Task: estimate the GFN1-xTB (tight binding) result for a neutral Cu interstitial defect (Cu_i) in Ge7C (P-43m) (32-atom cell).
Answer: N(E) within ~0.4 eV of EF 0.167 states/eV per atom

Q: What does PBE+D3(BJ) give for a two-dimensional crystal of TlGaSeTe (R3m) (1 layer)?
A: The cleaving energy is 0.32 J m-2.

Q: What does PET-OMat-S (machine-learned potential) give for a neutral C vacancy (V_C) (site 2 of 2) in zirconium aluminum carbide (Zr5Al2C3) (R-3m) (30-atom cell, from the pure elements)?
A: The ΔEf is 2.84 eV.

Q: What does DFT-PBE give for the (0001) intermetallic Mn3Sn surface (P63/mmc) (8.5 Å film)?
A: The electron work function is 4.40 eV.

Task: estimate the DFT-PBE result for copper cadmium tin oxide (CuCdSn2O6) (R3) (remark: doubtful: a missing or small moment may come from starting with too little spin, or none).
Answer: magnetic moment 0.00 μB/atom

In experiments on BN (cubic, F-43m), the electron affinity is -0.3 eV.
Q: What does DFT-PBEsol give for the (10-10) surface of w-BN (P63mc) (4.4 Å film)?
A: The EA is 1.23 eV.

Q: What does DFT-PBEsol give for C-site Cl (Cl_C) (site 2 of 3) in zirconium tungsten carbide (Zr2W2C3) (R3m) (1 in 12)?
A: The ΔE_sub is 1.66 eV.

Q: What does DFT-PBE give for intermetallic Ag5Al (P2/m)?
A: The volume per atom is 17.4 Å3/atom.